Simulation summary

r2SCAN+U with the gap of HSE06, with independent particles run on NiTeO3 (Pnma), gap: HSE06, wavelength: 241, period: 100, width: 30, height: 150 finished: real part of the film's complex refractive index at 241 nm = 3.04, thin-film extinction coefficient (k) at λ = 241 nm = 0.47